CdO (cadmium oxide) (space group P42/mnm); PBE; mass density: 5.963 g cm⁻³; average nearest-neighbor distance: 2.200 Å; unit-cell edge length a: 6.238 Å; lattice parameter c: 3.676 Å; average distance from the Cd site to its 4 nearest neighbors: 2.232 Å; vs expt.: CdO (cubic, Fm-3m): density 8150 kg/m³ (298 K)